DFT results

With r2SCAN, we obtain for a fluorine interstitial in rutile TiO₂ (remark: the guest may have taken a host atom's site) a shortest F–Ti separation, defect charge +1 of 2.10 Å.